First-principles data

crystal, space group, theory, remark, E_f [eV per atom]
Ni6PdPt2Ru3, "Pmm2, orthorhombic", HSE06, doubtful: it includes the strain energy of another functional's geometry, 0.29
BiY4Sb3, "Cmmm, orthorhombic", PBEsol, -, -1.14
Ru2CeBP, "Cmcm, orthorhombic", r²SCAN, -, -0.75
Pd2Ni2Pt4Mg, "Imm2, orthorhombic", TM, doubtful: it includes the strain energy of another functional's geometry, -0.19
CrGaB2O6, R-3, PBEsol, -, -2.23
Sn2TaSe4Te2, P3m1, r2SCAN+rVV10, -, -0.23
CrTiAs, "P-62m, hexagonal", r²SCAN, -, -0.57
Sc2YTe3, "P-3m1, trigonal", HSE06, doubtful: it includes the strain energy of another functional's geometry, -1.32
AlAsS4, "I-4, tetragonal", HSE06, -, -0.50
GdBaGe2, "Cmcm, orthorhombic", PBEsol, -, -0.76
NbTiSb, "I4/mmm, tetragonal", r²SCAN, -, -0.47
Ga4AsBi3, "R3m, rhombohedral", PET-MAD-S 1.6 (machine-learned potential), -, -0.08
Ni7Si, P-6m2, PBEsol, -, -0.23
Na2YSbTe4, P2/m, LDA, doubtful: it includes the strain energy of another functional's geometry, -0.88
Ir2Mo, "P6/mmm, hexagonal", RPA@PBEsol, doubtful: it includes the strain energy of another functional's geometry, -0.11
InNiY, "P63/mmc, hexagonal", MS0, doubtful: it includes the strain energy of another functional's geometry, -0.46
Ni2Cu2ScLa, "P-3m1, trigonal", PBEsol, -, -0.26
La2STeH2, "P-3m1, trigonal", HSE06, doubtful: it includes the strain energy of another functional's geometry, -1.62
Ga2Nb6C, "I4/mmm, tetragonal", r²SCAN, -, -0.29
B2PAs, "I-42d, tetragonal", RPA@r2SCAN, -, -0.33
Pb6Sn2Se6TeS, "Imm2, orthorhombic", optPBE-vdW, doubtful: it includes the strain energy of another functional's geometry, -0.54
NbAs, "I41md, tetragonal", BEEF-vdW, -, -0.63
ZnMn6GeN2, "P4/mmm, tetragonal", PBEsol, -, -0.36
Mg4P2BrCl, "I-4, tetragonal", vdW-DF2, doubtful: it includes the strain energy of another functional's geometry, -1.19